Simulation summary

1. low-density non-crystalline InGaZnO4 (mass density 5.53 g/cm³), O atom (bonded to 2 In and 1 Zn; to 2 In and 2 Zn without the defect; 3.00 Å from the defect) at interstitial H (charge -1; as H on metal; nearest metals In at 1.7 Å, Ga at 2.9 Å, In at 2.9 Å, Ga at 3.4 Å and Ga at 3.5 Å): LAK on r2SCAN geometries (remark: such values missed their lab check; a learned potential made the glass; usually not the lowest form at this charge; includes a lasting rearrangement of the glass) ¹⁷O quadrupole coupling C_Q (eQV_zz/h) 4.65 MHz
2. a-InZnO (In:Zn = 1:1), O atom (bonded to 1 In and 3 Zn at 1.88 to 2.25 Å), defect-free, quenched sample 4: r2SCAN with semicore states (remark: such values missed their lab check; a learned potential made the glass) ¹⁷O quadrupole coupling C_Q (eQV_zz/h) -2.01 MHz
3. a-InGaO (In:Ga = 3:1), O atom (bonded to 3 In; 2.83 Å from the defect) at interstitial H (charge -1; as H on metal; nearest metals In at 1.9 Å, In at 2.0 Å, Ga at 2.8 Å, Ga at 3.2 Å and In at 3.4 Å): HSE06 on r2SCAN geometries (remark: such values missed their lab check; a learned potential made the glass; usually not the lowest form at this charge) ¹⁷O quadrupole coupling C_Q (eQV_zz/h) 4.79 MHz
4. non-crystalline In–Ga–Zn oxide with [In]:[Ga]:[Zn] = 2:1:1, O atom (bonded to 2 In and 1 Zn at 1.98 to 2.09 Å), defect-free, quenched sample 2: r2SCAN with semicore states (remark: such values missed their lab check; a learned potential made the glass) ¹⁷O quadrupole coupling C_Q (eQV_zz/h) 3.81 MHz
5. non-crystalline In–Ga–Zn oxide with [In]:[Ga]:[Zn] = 1:1:4, O atom (bonded to 1 In and 3 Zn at 1.92 to 2.19 Å) (the lower in coupling of 2 such), defect-free, quenched sample 3: DFT-r2SCAN (remark: such values missed their lab check; a learned potential made the glass) ¹⁷O quadrupole coupling C_Q (eQV_zz/h) 3.10 MHz, electric-field-gradient (EFG) asymmetry η 0.40
6. amorphous In2O3, O atom (bonded to 4 In; 3.63 Å from the defect) at an O vacancy (charge +2; the missing O was bonded to 4 In; nearest metals In at 2.1 Å, In at 2.2 Å, In at 2.3 Å, In at 2.7 Å and In at 3.5 Å): LAK on r2SCAN geometries (remark: such values missed their lab check; a learned potential made the glass; the structure isn't a minimum in HSE06; includes a lasting rearrangement of the glass) ¹⁷O quadrupole coupling C_Q (eQV_zz/h) 2.89 MHz
7. a-GaZnO (Ga:Zn = 1:1), O atom (bonded to 3 Ga at 1.84 to 1.90 Å), defect-free, quenched sample 1: DFT-r2SCAN (remark: such values missed their lab check; a learned potential made the glass) ¹⁷O quadrupole coupling C_Q (eQV_zz/h) 6.37 MHz, electric-field-gradient (EFG) asymmetry η 0.17
8. a-InZnO (In:Zn = 1:3), O atom (bonded to 1 In and 3 Zn at 1.96 to 2.34 Å), defect-free, quenched sample 4: LAK on r2SCAN geometries (remark: such values missed their lab check; a learned potential made the glass) ¹⁷O quadrupole coupling C_Q (eQV_zz/h) 2.90 MHz
9. non-crystalline In–Ga–Zn oxide with [In]:[Ga]:[Zn] = 5:1:3, O atom (bonded to 4 In; to 3 In without the defect; 3.14 Å from the defect) at interstitial H (charge -1; as H on metal; nearest metals In at 1.9 Å, In at 2.1 Å, Ga at 2.2 Å, Zn at 3.0 Å and Zn at 3.1 Å): HSE06 on r2SCAN geometries (remark: such values missed their lab check; a learned potential made the glass; usually not the lowest form at this charge) ¹⁷O quadrupole coupling C_Q (eQV_zz/h) 2.79 MHz
10. amorphous In-Ga-Zn oxide (In:Ga:Zn = 4:2:3), O atom (bonded to 2 In and 2 Zn at 2.03 to 2.20 Å), defect-free, quenched sample 5: HSE06 on r2SCAN geometries (remark: such values missed their lab check; a learned potential made the glass) ¹⁷O quadrupole coupling C_Q (eQV_zz/h) -1.96 MHz
11. a-InZnO (In:Zn = 5:1), O atom (bonded to 3 In and 1 Zn at 2.07 to 2.28 Å), defect-free, quenched sample 2: r2SCAN with semicore states (remark: such values missed their lab check; a learned potential made the glass) ¹⁷O quadrupole coupling C_Q (eQV_zz/h) 3.41 MHz
12. amorphous In-Ga-Zn oxide (In:Ga:Zn = 10:1:1), O atom (bonded to 4 In at 2.09 to 2.25 Å), defect-free, quenched sample 3: r2SCAN with semicore states (remark: such values missed their lab check; a learned potential made the glass) ¹⁷O quadrupole coupling C_Q (eQV_zz/h) -2.81 MHz
13. non-crystalline In–Ga–Zn oxide with [In]:[Ga]:[Zn] = 2:3:1, O atom (bonded to 3 Ga; 2.97 Å from the defect) at interstitial H (charge -1; as a hydroxyl; nearest metals Ga at 2.5 Å, In at 2.5 Å, Ga at 2.6 Å, Ga at 3.0 Å and Ga at 3.0 Å): LAK on r2SCAN geometries (remark: such values missed their lab check; a learned potential made the glass; it may ionize in a larger cell; metals trap two of the electrons, and in HSE06 such forms are almost never as stable as charge +1) ¹⁷O quadrupole coupling C_Q (eQV_zz/h) 5.67 MHz
14. amorphous In-Ga oxide (In:Ga = 1:1), O atom (bonded to 3 Ga; 3.23 Å from the defect) at an O vacancy holding one H (charge +1; as H on metal; the missing O was bonded to 2 In and 2 Ga; nearest metals In at 2.2 Å, Ga at 2.4 Å, Ga at 2.4 Å, In at 2.8 Å and Ga at 3.4 Å): DFT-r2SCAN (remark: such values missed their lab check; a learned potential made the glass) ¹⁷O quadrupole coupling C_Q (eQV_zz/h) 5.16 MHz, electric-field-gradient (EFG) asymmetry η 0.40
15. am-Ga2O3, O atom (bonded to 3 Ga; 3.15 Å from the defect) at an O vacancy holding two H (charge 0; as two H on metals; the missing O was bonded to 3 Ga; nearest metals Ga at 1.7 Å, Ga at 1.9 Å, Ga at 2.1 Å, Ga at 2.9 Å and Ga at 3.2 Å): HSE06 on r2SCAN geometries (remark: such values missed their lab check; a learned potential made the glass) ¹⁷O quadrupole coupling C_Q (eQV_zz/h) 6.52 MHz
16. a-InGaO (In:Ga = 1:2), O atom (bonded to 1 In and 2 Ga; 3.98 Å from the defect) at interstitial H (charge +1; as a hydroxyl; nearest metals Ga at 2.5 Å, Ga at 2.5 Å, Ga at 2.7 Å, Ga at 3.3 Å and Ga at 3.5 Å): DFT-r2SCAN (remark: such values missed their lab check; a learned potential made the glass) ¹⁷O quadrupole coupling C_Q (eQV_zz/h) 4.88 MHz, electric-field-gradient (EFG) asymmetry η 0.76
17. a-InGaO (In:Ga = 2:1), O atom (bonded to 2 In and 2 Ga; to 3 In and 1 Ga without the defect; 3.49 Å from the defect) at interstitial H (charge +1; as a hydroxyl; nearest metals Ga at 2.4 Å, In at 2.4 Å, Ga at 2.6 Å, Ga at 2.6 Å and In at 2.8 Å): DFT-r2SCAN (remark: such values missed their lab check; a learned potential made the glass; includes a lasting rearrangement of the glass) ¹⁷O quadrupole coupling C_Q (eQV_zz/h) -1.79 MHz, electric-field-gradient (EFG) asymmetry η 0.24
18. non-crystalline In–Ga–Zn oxide with [In]:[Ga]:[Zn] = 3:1:1, O atom (bonded to 2 In and 1 Ga; 3.73 Å from the defect) at an O vacancy holding two H (charge +2; as one H on metal and a hydroxyl; the missing O was bonded to 2 In and 2 Zn; nearest metals In at 2.0 Å, Zn at 2.2 Å, In at 2.4 Å, Zn at 2.7 Å and Zn at 3.1 Å): HSE06 on r2SCAN geometries (remark: such values missed their lab check; a learned potential made the glass) ¹⁷O quadrupole coupling C_Q (eQV_zz/h) 6.22 MHz
19. non-crystalline In–Ga–Zn oxide with [In]:[Ga]:[Zn] = 2:2:1, O atom (bonded to 2 In, 1 Ga and 1 Zn; 3.94 Å from the defect) at interstitial H (charge +1; as a hydroxyl; nearest metals Ga at 2.3 Å, Ga at 2.5 Å, Ga at 2.6 Å, In at 2.7 Å and In at 3.5 Å): HSE06 on r2SCAN geometries (remark: such values missed their lab check; a learned potential made the glass; includes a lasting rearrangement of the glass; the sign means little, as η is near 1) ¹⁷O quadrupole coupling C_Q (eQV_zz/h) 3.94 MHz
20. non-crystalline In–Ga–Zn oxide with [In]:[Ga]:[Zn] = 1:2:1, O atom (bonded to 1 Ga and 2 Zn; 3.88 Å from the defect) at interstitial H (charge -1; as H on metal; nearest metals Zn at 1.5 Å, Ga at 2.1 Å, In at 3.3 Å, Zn at 3.4 Å and Ga at 3.5 Å): LAK on r2SCAN geometries (remark: such values missed their lab check; a learned potential made the glass; usually not the lowest form at this charge; includes a lasting rearrangement of the glass) ¹⁷O quadrupole coupling C_Q (eQV_zz/h) 4.15 MHz